Calculated properties

When SiO2 (ATS topology) at T = 270 K and p = 2 bar (20% Xe in Kr, desorption at 0.02 bar) is calculated with VASP (PBE-D3), the uptake difference q_ads − q_des is 1.16 mmol/g and the fraction released is 50.3 %.

We ran our DFT code (PBE-D4) on AlPO4 with the CAN topology at 360 K and 3.6 bar (10% CF4 in N2, evacuated to 0.02 bar) and found that its uptake difference q_ads − q_des is 0.508 mmol/g.